Computed values

| Formula | Space group | Functional | Shear modulus of elasticity [GPa] | Young's modulus E [GPa] |
|---|---|---|---|---|
| AuVO4 | P4/n, no. 85 | r²SCAN | 19 | 42 |